DFT-PBEsol predicts that orthorhombic Ta$_{4}$AgPd$_{5}$ [Cmmm, no. 65] has a D(E) averaged from about 0.2 eV below to about 0.2 eV above E$_{F}$ of 0.616 states/eV per atom, a Hill-averaged shear modulus G$_{H}$ of 77.75 GPa, a VRH Young's modulus of 207.2 GPa, a ν$_{H}$ of 0.333, a longitudinal sound velocity v$_{l}$ (polycrystalline) of 4.646 km s⁻¹ and a transverse elastic wave velocity in the polycrystal of 2.327 km s⁻¹. rVV10 gives SrNb2Si2C [P4/mmm] a D(E) averaged from about 0.2 eV below to about 0.2 eV above E$_{F}$ of 0.508 states/eV per atom. optB88-vdW gives tetragonal Cu$_{4}$Sn [I4/m, no. 87] a D(E) averaged from about 0.2 eV below to about 0.2 eV above E$_{F}$ of 0.263 states/eV per atom. HISS gives CrGe [P213] (+1.5% biaxial strain in the (001) plane, other dimensions held) a D(E) averaged from about 0.2 eV below to about 0.2 eV above E$_{F}$ of 0.347 states/eV per atom, a spin polarization P close to the Fermi level of -9.04 % and a maximum site-projected spin moment of 3.982 Bohr magnetons. MS-B86bl predicts that rhombohedral Hf$_{2}$GaC [R$\bar{3}$m, no. 166] (+1.5% uniaxial strain along [11-20]) has a D(E) averaged from about 0.2 eV below to about 0.2 eV above E$_{F}$ of 0.277 states/eV per atom and an average Fermi velocity of 6.516 10⁵ m/s. BEEF-vdW gives tetragonal ScPt$_{2}$In [I$\bar{4}$m2, no. 119] a D(E) averaged from about 0.2 eV below to about 0.2 eV above E$_{F}$ of 0.371 states/eV per atom and an average Fermi velocity of 5.898 10⁵ m/s. DFT-r2SCAN gives cubic Fe$_{2}$CoGa [F$\bar{4}$3m, no. 216] a D(E) averaged from about 0.2 eV below to about 0.2 eV above E$_{F}$ of 0.744 states/eV per atom, an average Fermi velocity of 3.633 10⁵ m/s, a spin polarization P close to the Fermi level of -53.68 % and a maximum site-projected spin moment of 2.785 Bohr magnetons. DFT-HSE06 predicts that hexagonal Sc$_{5}$In [P$\bar{6}$2m, no. 189] has a D(E) averaged from about 0.2 eV below to about 0.2 eV above E$_{F}$ of 1.155 states/eV per atom. WC gives tetragonal AgCu$_{2}$Zn$_{4}$ [I4/mmm, no. 139] (on the lattice of MgCu2Zn4) a D(E) averaged from about 0.2 eV below to about 0.2 eV above E$_{F}$ of 0.230 states/eV per atom. DFT-r2SCAN gives CoRu3Ni4 [P4/mmm] (on the lattice of CoPt3Ni4) a D(E) averaged from about 0.2 eV below to about 0.2 eV above E$_{F}$ of 1.364 states/eV per atom, a spin polarization P close to the Fermi level of -24.84 % and a maximum site-projected spin moment of 2.117 Bohr magnetons. BLYP predicts that rhombohedral PdSnTe$_{2}$ [R$\bar{3}$m, no. 166] has a D(E) averaged from about 0.2 eV below to about 0.2 eV above E$_{F}$ of 0.686 states/eV per atom and an average Fermi velocity of 7.098 10⁵ m/s. HISS+SOC gives tetragonal TiMo$_{2}$Pt$_{2}$Al$_{3}$ [P4mm, no. 99] a D(E) averaged from about 0.2 eV below to about 0.2 eV above E$_{F}$ of 0.263 states/eV per atom. MS-PBEl gives Cu3SbSe4 [I-42m] a D(E) averaged from about 0.2 eV below to about 0.2 eV above E$_{F}$ of 0.287 states/eV per atom. DFT-HSE06 gives rhombohedral InRhTe$_{2}$ [R$\bar{3}$m, no. 166] (on the lattice of AuRhTe2) a D(E) averaged from about 0.2 eV below to about 0.2 eV above E$_{F}$ of 0.349 states/eV per atom and an average Fermi velocity of 6.724 10⁵ m/s. DFT-r2SCAN predicts that cubic Sc$_{6}$Sn$_{2}$O [Fm$\bar{3}$m, no. 225] has a D(E) averaged from about 0.2 eV below to about 0.2 eV above E$_{F}$ of 1.257 states/eV per atom. DFT-PBEsol predicts that monoclinic Ti$_{2}$Ag$_{3}$ [C2/m, no. 12] has a D(E) averaged from about 0.2 eV below to about 0.2 eV above E$_{F}$ of 0.966 states/eV per atom, a spin polarization P close to the Fermi level of 22.07 %, a Hill-averaged shear modulus G$_{H}$ of 41.21 GPa, a VRH Young's modulus of 111.3 GPa, a maximum site-projected spin moment of 0.859 Bohr magnetons and a ν$_{H}$ of 0.350. r2SCAN+SOC gives tetragonal BaZn$_{2}$PtAu [I4mm, no. 107] a D(E) averaged from about 0.2 eV below to about 0.2 eV above E$_{F}$ of 0.405 states/eV per atom. DFT (LDA) gives orthorhombic HfPd$_{5}$ [Cmmm, no. 65] (on the lattice of VPd5) a D(E) averaged from about 0.2 eV below to about 0.2 eV above E$_{F}$ of 0.463 states/eV per atom. r2SCAN+rVV10 predicts that Ti2SSeTe2 [P3m1] (-3.6% biaxial strain in the (0001) plane, other dimensions held) has a D(E) averaged from about 0.2 eV below to about 0.2 eV above E$_{F}$ of 0.424 states/eV per atom, an energy difference ΔE with respect to the unstrained lattice of 26.04 meV per atom and an average in-plane stress (tensile positive) of -5.079 GPa. rMS-RPBEl gives tetragonal Co$_{2}$PtNi [I4/mmm, no. 139] (-3% biaxial strain in the (100) plane, other dimensions held) a D(E) averaged from about 0.2 eV below to about 0.2 eV above E$_{F}$ of 0.738 states/eV per atom, an average Fermi velocity of 4.059 10⁵ m/s, a spin polarization P close to the Fermi level of -57.47 % and a maximum site-projected spin moment of 1.896 Bohr magnetons. r2SCAN+D3(BJ) gives monoclinic ordered Zr$_{0.5}$Ti$_{0.5}$Te$_{2}$ [C2/m, no. 12] (+2.4% uniaxial strain along [100], other dimensions held) a D(E) averaged from about 0.2 eV below to about 0.2 eV above E$_{F}$ of 0.306 states/eV per atom, an energy difference ΔE with respect to the unstrained lattice of 1.818 meV per atom and a stress along the uniaxial loading direction (positive for tension) of 0.763 GPa. DFT-PBEsol predicts that hexagonal Ba$_{2}$Zn$_{2}$SiSn [P$\bar{6}$m2, no. 187] has a D(E) averaged from about 0.2 eV below to about 0.2 eV above E$_{F}$ of 0.329 states/eV per atom, a Hill-averaged shear modulus G$_{H}$ of 27.88 GPa, a VRH Young's modulus of 69.14 GPa, a c$_{11}$ of 89.77 GPa, a c$_{12}$ of 29.85 GPa and a c$_{13}$ of 26.02 GPa. WC gives cubic Ti$_{3}$Si [Pm$\bar{3}$n, no. 223] (on the lattice of V3Si) a D(E) averaged from about 0.2 eV below to about 0.2 eV above E$_{F}$ of 1.160 states/eV per atom. DFT-PBEsol predicts that orthorhombic ordered Nb$_{0.25}$Ta$_{0.75}$ [Immm, no. 71] (at 8 GPa) has a D(E) averaged from about 0.2 eV below to about 0.2 eV above E$_{F}$ of 1.296 states/eV per atom and an average Fermi velocity of 4.691 10⁵ m/s. MS-B86bl predicts that tetragonal CaOs$_{2}$As$_{2}$ [I4/mmm, no. 139] has a D(E) averaged from about 0.2 eV below to about 0.2 eV above E$_{F}$ of 0.319 states/eV per atom. DFT (LDA) predicts that tetragonal MgCdPt$_{2}$In$_{2}$ [P$\bar{4}$m2, no. 115] (+2% biaxial strain in the (001) plane) has a D(E) averaged from about 0.2 eV below to about 0.2 eV above E$_{F}$ of 0.425 states/eV per atom. DFT (LDA) gives La3AlC [Pm-3m] a D(E) averaged from about 0.2 eV below to about 0.2 eV above E$_{F}$ of 0.810 states/eV per atom. optB88-vdW gives hexagonal MgRhSi [P$\bar{6}$2m, no. 189] (on the lattice of MgRhGa) a D(E) averaged from about 0.2 eV below to about 0.2 eV above E$_{F}$ of 0.384 states/eV per atom. DFT (LDA) predicts that tetragonal ordered Si$_{1.5}$Ge$_{0.5}$C [I$\bar{4}$m2, no. 119] (-3% biaxial strain in the (100) plane) has a D(E) averaged from about 0.2 eV below to about 0.2 eV above E$_{F}$ of 0.138 states/eV per atom. DFT (LDA) gives hexagonal YAu$_{2}$Al$_{3}$ [P6/mmm, no. 191] a D(E) averaged from about 0.2 eV below to about 0.2 eV above E$_{F}$ of 0.262 states/eV per atom. r2SCAN+SOC gives trigonal SrZrAu$_{2}$Zn$_{2}$ [P$\bar{3}$m1, no. 164] a D(E) averaged from about 0.2 eV below to about 0.2 eV above E$_{F}$ of 0.601 states/eV per atom. DFT-PBEsol gives hexagonal PdIn [P6/mmm, no. 191] a D(E) averaged from about 0.2 eV below to about 0.2 eV above E$_{F}$ of 0.412 states/eV per atom, a ħω_p (directional average) of 5.582 eV, a free-carrier plasma energy in the ab plane of 3.421 eV, a free-carrier plasma energy in the c direction of 8.371 eV, an orientation-averaged ρλ product of 13.91 10⁻¹⁶ Ω m² and a (ρλ)_ab of 29.48 10⁻¹⁶ Ω m².